Computed values

We ran r2SCAN ΔSCF on r2SCAN+rVV10 geometries on a surface Hf atom (bonded to 6 O, and to S of the adsorbate; 1.3 Å below the adsorbate-free surface's top heavy atom) beside reacted H2S (split into SH (on Hf) and H (on O)) on clean m-HfO2(-111) (coverage 0.76 per nm²) (remark: its lab check passed, but had no case like this; its calibration, in a metal, may not carry over; other products may be lower; less sure for a transition metal in a compound) and found that its Hf 4f7/2 core-electron binding energy (CEBE) from the adsorbate-free substrate's vacuum level on a scale anchored to one measured line is 21.46 eV.